crystal & system & method & remark & φBn at the interface where P points from the electrode into the film [eV] & φBn at the interface where P points from the film into the electrode [eV] & hole SBH at the interface on the tail side of the polarization vector [eV] & EF − EV at the interface that the polarisation points towards [eV] \\
\hline
wurtzite Al0.67Sc0.33N(0001) capacitor with short-circuited Mo(110) electrodes & 8 cation planes thick, ordered alloy with zigzag chains of the rarer cation, bcc Mo strained to fit the film, single domain, with Y in place of all the outermost cations at its top interface, polarized away from the top interface & LDA on r2SCAN+rVV10 geometries & the same calculation in HSE06 missed its lab check; carriers spilled into the film in r2SCAN+rVV10, so barriers and fields reflect a pinned band edge, not the interface & -0.48 & 1.26 & 3.34 & 1.60 \\
(001)-oriented ferroelectric KNbO3 film (P4mm) sandwiched between short-circuited iridium-terminated IrAl(001) electrodes & film of 16 cation layers, bottom termination NbO2, top termination KO, CsCl-structure IrAl electrodes matched to the film lattice, ideal abrupt interfaces, single-domain, P directed away from the bottom interface & r2SCAN+rVV10 & the same calculation in HSE06 missed its lab check; the electrode is strained by up to 6.1%; sensitive to the k-mesh; carriers spilled into the film in r2SCAN+rVV10, so barriers and fields reflect a pinned band edge, not the interface & 0.12 & -0.31 & 1.86 & 2.29 \\